Simulation summary

## La₄AsPTe₂ in P2/m
r2SCAN+rVV10 results
Te 5p partial density of states at the Fermi level per eV per Te atom: 0.074

## Sr5Ge2Bi2 in Cmce
r2SCAN+rVV10 results
Sr 4d partial density of states at the Fermi level per eV per Sr atom: 0.075
Ge 4s partial density of states at the Fermi level per eV per Ge atom: 0.001
Ge 4p partial density of states at the Fermi level per eV per Ge atom: 0.18
Bi 6s partial density of states at the Fermi level per eV per Bi atom: 0.001
Bi 6p partial density of states at the Fermi level per eV per Bi atom: 0.28

## AgHf₄Si₄ in C2/m
DFT-r2SCAN results
Hf 5d partial density of states at the Fermi level per eV per Hf atom: 0.56
Ag 4d partial density of states at the Fermi level per eV per Ag atom: 0.083
Si 3p partial density of states at the Fermi level per eV per Si atom: 0.093

## GaRh in P2₁3
DFT-r2SCAN results
Rh 4d partial density of states at the Fermi level per eV per Rh atom: 0.28
Ga 4s partial density of states at the Fermi level per eV per Ga atom: 0.011
Ga 4p partial density of states at the Fermi level per eV per Ga atom: 0.11

## Pd₇Mn in Fm-3m
DFT-r2SCAN results
Mn 3d partial density of states at the Fermi level per eV per Mn atom: 0.085
Pd 4d partial density of states at the Fermi level per eV per Pd atom: 1.13

## Al₃Y₉N₂ in P-3m1
DFT-r2SCAN results
Y 4d partial density of states at the Fermi level per eV per Y atom: 0.95
Al 3p partial density of states at the Fermi level per eV per Al atom: 0.16
N 2p partial density of states at the Fermi level per eV per N atom: 0.091

## AlZn₆AgBa₂ in C2/m
DFT-r2SCAN results
Ba 5d partial density of states at the Fermi level per eV per Ba atom: 0.84
Ag 4d partial density of states at the Fermi level per eV per Ag atom: 0.039
Zn 3d partial density of states at the Fermi level per eV per Zn atom: 0.007
Al 3p partial density of states at the Fermi level per eV per Al atom: 0.39

## Zn₃Cu₇Ir in Cm
DFT-r2SCAN results
Ir 5d partial density of states at the Fermi level per eV per Ir atom: 0.83
Cu 3d partial density of states at the Fermi level per eV per Cu atom: 0.12
Zn 3d partial density of states at the Fermi level per eV per Zn atom: 0.006

## TiZrMg in Cmcm
DFT-r2SCAN results
Zr 4d partial density of states at the Fermi level per eV per Zr atom: 0.68
Ti 3d partial density of states at the Fermi level per eV per Ti atom: 0.75

## PtY₆Te₃S₂ in C2/m
r2SCAN+rVV10 results
Y 4d partial density of states at the Fermi level per eV per Y atom: 0.49
Pt 5d partial density of states at the Fermi level per eV per Pt atom: 0.10
Te 5s partial density of states at the Fermi level per eV per Te atom: 0.005
Te 5p partial density of states at the Fermi level per eV per Te atom: 0.073
S 3p partial density of states at the Fermi level per eV per S atom: 0.040

## Ga₂IrLa₂ in C2/m
DFT-r2SCAN results
La 5d partial density of states at the Fermi level per eV per La atom: 0.83
La 4f partial density of states at the Fermi level per eV per La atom: 0.11
Ir 5d partial density of states at the Fermi level per eV per Ir atom: 0.42
Ga 4s partial density of states at the Fermi level per eV per Ga atom: 0.038
Ga 4p partial density of states at the Fermi level per eV per Ga atom: 0.65

## Au₂AgPd in P4/mmm
DFT-r2SCAN results
Pd 4d partial density of states at the Fermi level per eV per Pd atom: 0.51
Ag 4d partial density of states at the Fermi level per eV per Ag atom: 0.038
Au 5d partial density of states at the Fermi level per eV per Au atom: 0.12

## Co₃W in P-6m2
DFT-r2SCAN results
W 5d partial density of states at the Fermi level per eV per W atom: 0.62
Co 3d partial density of states at the Fermi level per eV per Co atom: 0.87

## Pt₄Pd₃Rh in Immm
DFT-r2SCAN results
Rh 4d partial density of states at the Fermi level per eV per Rh atom: 1.44
Pd 4d partial density of states at the Fermi level per eV per Pd atom: 1.17
Pt 5d partial density of states at the Fermi level per eV per Pt atom: 0.96

## In₃Sr₄Ge in Pmm2
DFT-r2SCAN results
Sr 4d partial density of states at the Fermi level per eV per Sr atom: 0.21
In 5s partial density of states at the Fermi level per eV per In atom: 0.011
In 5p partial density of states at the Fermi level per eV per In atom: 0.35
Ge 4s partial density of states at the Fermi level per eV per Ge atom: 0.001
Ge 4p partial density of states at the Fermi level per eV per Ge atom: 0.16

## Bi₂Pt₂Ba in I4/mmm
r2SCAN+rVV10 results
Ba 5d partial density of states at the Fermi level per eV per Ba atom: 0.37
Pt 5d partial density of states at the Fermi level per eV per Pt atom: 0.32
Bi 6s partial density of states at the Fermi level per eV per Bi atom: 0.048
Bi 6p partial density of states at the Fermi level per eV per Bi atom: 0.40